{"compound": "Al2AsSb", "space_group": "Cm", "system": "neutral As vacancy (site 1 of 2), 32-atom cell", "method": "DFT-HSE06", "remark": "doubtful", "net spin moment of the cell [μB]": 0.000, "largest spin moment on one atom [μB]": 0.000}
{"compound": "Fe5Rh4Co", "space_group": "P4/m", "system": "Pt_Fe (8-fold site), Pt doping level: 6.67%", "method": "DFT-PBE", "net spin moment of the cell [μB]": 60.18, "largest spin moment on one atom [μB]": 3.153}
{"compound": "silicon(IV) oxide (SiO2)", "space_group": "C2", "system": "neutral V_Si (site 2 of 3), 24-atom supercell", "method": "PBE+D3", "net spin moment of the cell [μB]": 4, "largest spin moment on one atom [μB]": 0.649}
{"compound": "gamma-tritin tetranitride", "system": "neutral V_N, 28-atom supercell", "method": "DFT-r2SCAN", "remark": "doubtful", "net spin moment of the cell [μB]": 0.480, "largest spin moment on one atom [μB]": 0.065}